Computed values

AlAu2Ca (Pnma) was studied in r2SCAN, where its single-crystal elastic constant C44 equals 29.1 GPa, its single-crystal elastic constant C55 equals 35.3 GPa and its single-crystal elastic constant C66 equals 34.1 GPa.